Calculated properties

Calculations on an O atom (bonded to 2 In and 2 Zn; 3.24 Å from the defect) at an O vacancy (charge +2; the missing O was bonded to 2 In and 2 Zn; nearest metals In at 2.2 Å, Zn at 2.3 Å, Zn at 2.4 Å, In at 2.5 Å and In at 3.4 Å) in a-In–Ga–Zn–O with cation ratio In:Ga:Zn = 4:2:3 with r²SCAN (remark: such values missed their lab check; a learned potential made the glass; the sign means little, as η is near 1) yield a C_Q (e²qQ/h) of ¹⁷O of -1.53 MHz and an electric-field-gradient (EFG) asymmetry η of 0.96.
Calculations on an O atom (bonded to 2 Ga and 1 Zn; 3.11 Å from the defect) at an O vacancy (charge +2; the missing O was bonded to 1 Ga and 2 Zn; nearest metals Ga at 2.5 Å, Zn at 2.8 Å, Zn at 2.9 Å, In at 3.0 Å and Ga at 3.7 Å) in reduced-density amorphous InGaZnO4 (ρ = 4.75 g cm⁻³) with r²SCAN (remark: such values missed their lab check; a learned potential made the glass) yield a C_Q (e²qQ/h) of ¹⁷O of 6.23 MHz and an electric-field-gradient (EFG) asymmetry η of 0.71.
Calculations on an O atom (bonded to 2 In and 2 Ga; 2.88 Å from the defect) at an O vacancy (charge 0; the missing O was bonded to 3 In; nearest metals In at 1.7 Å, In at 1.9 Å, In at 2.6 Å, Ga at 3.4 Å and Ga at 3.5 Å) in amorphous In-Ga oxide (In:Ga = 1:1) with LAK on r²SCAN geometries (remark: such values missed their lab check; a learned potential made the glass) yield a C_Q (e²qQ/h) of ¹⁷O of 3.02 MHz.
With LAK on r²SCAN geometries, we obtain for an O atom (bonded to 3 Zn at 1.89 to 1.92 Å) in a-In–Ga–Zn–O with cation ratio In:Ga:Zn = 1:3:6 (defect-free, quenched sample 3) (remark: such values missed their lab check; a learned potential made the glass) a C_Q (e²qQ/h) of ¹⁷O of 2.75 MHz.
Calculations on an O atom (bonded to 2 In and 2 Zn; 3.24 Å from the defect) at an O vacancy (charge 0; the missing O was bonded to 2 In and 2 Zn; nearest metals Zn at 1.5 Å, In at 1.9 Å, In at 2.4 Å, Zn at 2.6 Å and Zn at 3.0 Å) in In-Zn-O in the amorphous phase (In:Zn at. ratio 1:3) with LAK on r²SCAN geometries (remark: such values missed their lab check; a learned potential made the glass; it may ionize in a larger cell; includes a lasting rearrangement of the glass) yield a C_Q (e²qQ/h) of ¹⁷O of 1.06 MHz.
Calculations on an O atom (bonded to 2 Ga and 1 Zn at 1.85 to 1.94 Å) in amorphous In-Ga-Zn oxide (In:Ga:Zn = 2:2:1) (defect-free, quenched sample 8) with HSE06 on r²SCAN geometries (remark: such values missed their lab check; a learned potential made the glass) yield a C_Q (e²qQ/h) of ¹⁷O of 6.38 MHz.
With r²SCAN, we obtain for an O atom (bonded to 4 In at 2.16 to 2.29 Å) in amorphous In-Ga-Zn oxide (In:Ga:Zn = 10:1:1) (defect-free, quenched sample 3) (remark: such values missed their lab check; a learned potential made the glass) a C_Q (e²qQ/h) of ¹⁷O of -2.39 MHz and an electric-field-gradient (EFG) asymmetry η of 0.75.
Calculations on an O atom (bonded to 3 Ga; 3.96 Å from the defect) at an O vacancy holding two H (charge +2; as one H on metal and a hydroxyl; the missing O was bonded to 4 Ga; nearest metals Ga at 1.8 Å, Ga at 2.1 Å, Ga at 2.2 Å, Ga at 2.4 Å and Ga at 3.3 Å) in amorphous Ga2O3 with HSE06 on r²SCAN geometries (remark: such values missed their lab check; a learned potential made the glass) yield a C_Q (e²qQ/h) of ¹⁷O of 5.32 MHz.
Calculations on an O atom (bonded to 2 In and 2 Zn; 3.92 Å from the defect) at interstitial H (charge +1; as a hydroxyl; nearest metals Zn at 2.4 Å, In at 2.5 Å, Ga at 2.5 Å, Ga at 2.5 Å and Zn at 2.6 Å) in a-In–Ga–Zn–O with cation ratio In:Ga:Zn = 2:1:2 with LAK on r²SCAN geometries (remark: such values missed their lab check; a learned potential made the glass) yield a C_Q (e²qQ/h) of ¹⁷O of -1.37 MHz.
With LAK on r²SCAN geometries, we obtain for an O atom (bonded to 2 In, 1 Ga and 1 Zn at 1.85 to 2.23 Å) in a-In–Ga–Zn–O with cation ratio In:Ga:Zn = 3:1:1 (defect-free, quenched sample 2) (remark: such values missed their lab check; a learned potential made the glass) a C_Q (e²qQ/h) of ¹⁷O of 2.76 MHz.
Calculations on an O atom (bonded to 2 In, 1 Ga and 1 Zn; 3.46 Å from the defect) at an O vacancy (charge +2; the missing O was bonded to 1 In and 2 Ga; nearest metals In at 2.1 Å, Ga at 2.6 Å, Ga at 2.7 Å, Zn at 3.2 Å and In at 3.3 Å) in a-In–Ga–Zn–O with cation ratio In:Ga:Zn = 2:1:1 with r²SCAN (remark: such values missed their lab check; a learned potential made the glass) yield a C_Q (e²qQ/h) of ¹⁷O of -2.54 MHz and an electric-field-gradient (EFG) asymmetry η of 0.41.
With LAK on r²SCAN geometries, we obtain for an O atom (bonded to 4 Zn at 1.93 to 2.10 Å) in amorphous In-Ga-Zn oxide (In:Ga:Zn = 5:1:6) (defect-free, quenched sample 1) (remark: such values missed their lab check; a learned potential made the glass) a C_Q (e²qQ/h) of ¹⁷O of 1.21 MHz.
With LAK on r²SCAN geometries, we obtain for an O atom (bonded to 3 In and 1 Ga; 3.07 Å from the defect) at interstitial H (charge -1; as a hydroxyl; nearest metals In at 2.6 Å, In at 2.6 Å, In at 2.7 Å, Ga at 2.8 Å and Ga at 2.9 Å) in In-Ga-O in the amorphous phase (In:Ga at. ratio 3:1) (remark: such values missed their lab check; a learned potential made the glass; it may ionize in a larger cell; metals trap two of the electrons, and in HSE06 such forms are almost never as stable as charge +1) a C_Q (e²qQ/h) of ¹⁷O of -2.43 MHz.
Calculations on an O atom (bonded to 1 In, 1 Ga and 2 Zn; 2.91 Å from the defect) at an O vacancy holding two H (charge +2; as one H on metal and a hydroxyl; the missing O was bonded to 2 In and 1 Ga; nearest metals Ga at 1.8 Å, In at 2.2 Å, In at 2.4 Å, Ga at 3.4 Å and Zn at 3.5 Å) in a-In–Ga–Zn–O with cation ratio In:Ga:Zn = 3:1:2 with HSE06 on r²SCAN geometries (remark: such values missed their lab check; a learned potential made the glass) yield a C_Q (e²qQ/h) of ¹⁷O of -3.02 MHz.
With LAK on r²SCAN geometries, we obtain for an O atom (bonded to 4 Zn; to 3 Zn without the defect; 2.82 Å from the defect) at an O vacancy holding one H (charge -1; as H on metal; the missing O was bonded to 1 In and 3 Zn; nearest metals Zn at 1.6 Å, Zn at 1.8 Å, In at 2.0 Å, Zn at 2.1 Å and Zn at 3.5 Å) in a-In–Ga–Zn–O with cation ratio In:Ga:Zn = 1:1:4 (remark: such values missed their lab check; a learned potential made the glass; it may ionize in a larger cell; metals trap two of the electrons, and in HSE06 such forms are almost never as stable as charge +1) a C_Q (e²qQ/h) of ¹⁷O of 2.20 MHz.
With r²SCAN, we obtain for an O atom (of a hydroxyl; neighbours In at 2.19 Å (which has 6 O), Zn at 2.24 Å (4 O), In at 2.27 Å (6 O); H at 0.991 Å; 0.99 Å from the defect) at interstitial H (charge -1; as a hydroxyl; nearest metals Zn at 2.1 Å, In at 2.5 Å, In at 2.5 Å, In at 2.6 Å and In at 3.2 Å) in In-Zn-O in the amorphous phase (In:Zn at. ratio 5:1) (remark: such values missed their lab check; a learned potential made the glass; it may ionize in a larger cell; metals trap two of the electrons, and in HSE06 such forms are almost never as stable as charge +1) a C_Q (e²qQ/h) of ¹⁷O of -4.74 MHz and an electric-field-gradient (EFG) asymmetry η of 0.64.